Calculated properties

According to ωB97M-V//ωB97X-D3(BJ), the gas-phase dissociative ionization e⁻ + Te(OH)(OMe) → Te(OH) + OCH3⁺ (rearranged) + 2 e⁻ (remark: not checked against measurements) has a thermochemical reaction threshold ΔE(0 K) of 9.46 eV.